Simulation summary

PET-MAD-S 1.6 (machine-learned potential) gives perovskite AlTi3C an enthalpy of formation of -0.7 eV/atom.
PET-OMat-S (machine-learned potential) gives hexagonal ZrC2 [P6/mmm] an enthalpy of formation of 0.7 eV/atom.
DFT (PBE) gives W2TaC3 [P-6m2] an enthalpy of formation of -0.2 eV/atom.
MACE-MPA-0 (machine-learned potential) predicts that YScIn2N4 [I-4m2] has an enthalpy of formation of -0.8 eV/atom.